BeMg$_3$S$_4$ (space group R$\bar{3}$m) by PET-MAD-S 1.6 (machine-learned potential) => elastic stiffness coefficient c$_{11}$ 104.8 GPa, elastic stiffness coefficient c$_{12}$ 112.4 GPa, elastic stiffness coefficient c$_{13}$ 45.97 GPa, elastic stiffness coefficient c$_{33}$ 180.7 GPa, elastic stiffness coefficient c$_{44}$ 41.72 GPa